Computed values

r²SCAN ΔSCF on HSE06 geometries gives a Si atom (bonded to 4 Si at 2.36 to 2.43 Å; 2.6 Å from the defect's centre; 1.5 Å into the Si from the interface) at interstitial H (charge -1; 0.5 Å into the amorphous SiO2 from the interface) in a stack of SiO2 on Si(111) (remark: atoms' shifts narrowly missed their lab check; one small model of the interface; the frozen core made Si's shifts 12% too large in test molecules) a ΔBE (Si 2p, same atom, with defect minus without) of -0.90 eV.